First-principles data

r2SCAN+rVV10 gives VB2 (10-11) on hexagonal ZnS (10-10) [4H polytype] (remark: this method failed a lab check: work of separation) a work of separation of 0.818 J/m2. r2SCAN predicts that Ta5Si3N (P63/mcm) has an average volume per atom of 14.3 A^3/atom. r2SCAN+rVV10 with HSE06 band edges gives the YAg (110)/LaYO3 (001) interface (remark: this method failed a lab check: a barrier's change between two metals on one substrate) a ΦBn of 1.97 eV and a ΦBp of 4.39 eV. r2SCAN+rVV10 gives Pnnm CuSe2(010) on Fm-3m TaN(100), fit 2 a work of separation of 1.75 J/m2, a shortest interatomic distance across the interface of 2.61 angstrom and a ΔΦ (film relative to the substrate) of 2.26 eV.